AgGaGe2Se6 [Cc] by r2SCAN+rVV10 → elastic modulus c11 42.7 GPa, elastic modulus c12 22.6 GPa, elastic modulus c13 11.8 GPa, elastic modulus c22 58.7 GPa, elastic modulus c23 15.9 GPa, elastic modulus c33 59.5 GPa
Ba2Pt4Ga3Al [P-4m2] by r2SCAN (remark: elastically unstable) → elastic modulus c11 127 GPa, elastic modulus c12 61.9 GPa, elastic modulus c13 76.4 GPa, elastic modulus c33 101 GPa, elastic modulus c44 37.0 GPa, elastic modulus c66 -3.9 GPa
MnCr2WO8 [Cmmm] by r2SCAN+U → elastic modulus c44 108 GPa, elastic modulus c55 160 GPa, elastic modulus c66 41.6 GPa
ErZrSb [I4/mmm] by r2SCAN → elastic modulus c11 119 GPa, elastic modulus c12 70.9 GPa, elastic modulus c13 52.2 GPa, elastic modulus c33 172 GPa, elastic modulus c44 44.3 GPa, elastic modulus c66 62.5 GPa
Zr2CoPdZn [P21/m] by r2SCAN → elastic modulus c44 55.1 GPa, elastic modulus c55 37.2 GPa, elastic modulus c66 45.4 GPa, elastic modulus c15 -12.4 GPa, elastic modulus c25 0.9 GPa, elastic modulus c35 16.0 GPa
CsBeH3 [C2/m] by r2SCAN → elastic modulus c44 4.6 GPa, elastic modulus c55 8.1 GPa, elastic modulus c66 6.7 GPa, elastic modulus c15 -6.8 GPa, elastic modulus c25 3.1 GPa, elastic modulus c35 -0.4 GPa
ScRhIrGa [Pmmm] by r2SCAN → elastic modulus c44 124 GPa, elastic modulus c55 94.9 GPa, elastic modulus c66 82.2 GPa
Mg3Zr2Ga3 [Pmmm] by r2SCAN → elastic modulus c44 67.1 GPa, elastic modulus c55 70.3 GPa, elastic modulus c66 69.3 GPa
Ta5GaSi2 [I4/mcm] by r2SCAN → elastic modulus c11 430 GPa, elastic modulus c12 107 GPa, elastic modulus c13 133 GPa, elastic modulus c33 379 GPa, elastic modulus c44 145 GPa, elastic modulus c66 141 GPa
AgTeO3 [P21/m] by r2SCAN → elastic modulus c11 109 GPa, elastic modulus c12 56.1 GPa, elastic modulus c13 47.6 GPa, elastic modulus c22 210 GPa, elastic modulus c23 49.9 GPa, elastic modulus c33 140 GPa
La3Si3Cl2 [C2/m] by r2SCAN+rVV10 → elastic modulus c44 53.5 GPa, elastic modulus c55 36.2 GPa, elastic modulus c66 35.1 GPa, elastic modulus c15 6.0 GPa, elastic modulus c25 3.1 GPa, elastic modulus c35 -6.2 GPa
LaMg4Pt [Pmma] by r2SCAN → elastic modulus c44 31.1 GPa, elastic modulus c55 30.5 GPa, elastic modulus c66 44.8 GPa
K3LiSi4 [Pnma] by r2SCAN → elastic modulus c11 37.2 GPa, elastic modulus c12 11.7 GPa, elastic modulus c13 11.3 GPa, elastic modulus c22 34.5 GPa, elastic modulus c23 13.7 GPa, elastic modulus c33 34.1 GPa
Ca2Ir2P [C2/c] by r2SCAN → elastic modulus c11 174 GPa, elastic modulus c12 83.5 GPa, elastic modulus c13 98.5 GPa, elastic modulus c22 119 GPa, elastic modulus c23 57.9 GPa, elastic modulus c33 178 GPa
YScNi2B2C2 [P4mm] by r2SCAN → elastic modulus c11 306 GPa, elastic modulus c12 106 GPa, elastic modulus c13 113 GPa, elastic modulus c33 307 GPa, elastic modulus c44 68.0 GPa, elastic modulus c66 143 GPa
RbSH [P21/m] by r2SCAN+rVV10 → elastic modulus c44 1.9 GPa, elastic modulus c55 4.5 GPa, elastic modulus c66 18.0 GPa, elastic modulus c15 -0.2 GPa, elastic modulus c25 -1.2 GPa, elastic modulus c35 -5.2 GPa
Ti3WIr2 [Cmmm] by r2SCAN → elastic modulus c11 363 GPa, elastic modulus c12 172 GPa, elastic modulus c13 173 GPa, elastic modulus c22 374 GPa, elastic modulus c23 167 GPa, elastic modulus c33 344 GPa
K2Na(CO3)(HCO3)·2H2O [Pnma] by r2SCAN+rVV10 → elastic modulus c44 7.3 GPa, elastic modulus c55 13.4 GPa, elastic modulus c66 5.0 GPa
C12H11NO3 [P-1] by r2SCAN+rVV10 → elastic modulus c45 1.6 GPa, elastic modulus c46 2.0 GPa, elastic modulus c56 -0.3 GPa
Sc3In7 [C2/m] by r2SCAN → elastic modulus c44 39.5 GPa, elastic modulus c55 30.1 GPa, elastic modulus c66 39.6 GPa, elastic modulus c15 1.5 GPa, elastic modulus c25 -3.4 GPa, elastic modulus c35 -1.5 GPa
C6H12N2O7P2 [P-1] by r2SCAN+rVV10 → elastic modulus c45 0.9 GPa, elastic modulus c46 0.1 GPa, elastic modulus c56 0.8 GPa
C4H3N2O3PZn [P21/c] by r2SCAN+rVV10 → elastic modulus c44 9.5 GPa, elastic modulus c55 21.9 GPa, elastic modulus c66 7.6 GPa, elastic modulus c15 4.3 GPa, elastic modulus c25 2.1 GPa, elastic modulus c35 1.1 GPa
InF2 [C2/c] by r2SCAN → elastic modulus c46 -2.3 GPa
BaLaCuO3 [Cmcm] by r2SCAN (remark: elastically unstable) → elastic modulus c44 -8.5 GPa, elastic modulus c55 26.5 GPa, elastic modulus c66 19.9 GPa